Computed values

the gas-phase dissociative ionization e⁻ + MoH2 → MoH + H⁺ + 2 e⁻ | PBE0-D3(BJ)//ωB97X-D3(BJ) (remark: not checked against measurements) | reaction threshold energy from thermochemistry at 0 K: 15.94 eV
a-Ga-Zn-O (cation ratio Ga:Zn = 1:5), Zn atom (bonded to 3 O at 1.86 to 1.92 Å), quenched structure 1, no defects | r2SCAN meta-GGA (remark: such values missed their lab check; a learned potential made the glass) | nuclear quadrupole coupling constant C_Q of ⁶⁷Zn: 54.9 MHz | quadrupolar asymmetry parameter ηQ: 0.29
polar orthorhombic ZrO2 (space group 29) with cation-site Mg at 3.12% and compensating O vacancies on 1.56% of the O sublattice, film orientation (111), 0% biaxial strain, single quasi-random Zr31MgO63 supercell, lowest unconstrained path located for switching 32 formula units | HSE06 on r²SCAN+rVV10 geometries | calculated band gap (at the transition state): 5.52 eV
the reaction Ti(HF)(NH)F* → Ti(NH)F* + HF* on N/Ti-terminated TiN(100) | harmonic transition-state theory on RPBE//rev-vdW-DF2 (remark: freeing the products takes more than this barrier; a reactant or product has no intact minimum) | lg(k_fwd/s⁻¹) at 200 °C: 11.8 | lg(k_fwd/s⁻¹) at 300 °C: 12.0 | lg(k_fwd/s⁻¹) at 400 °C: 12.2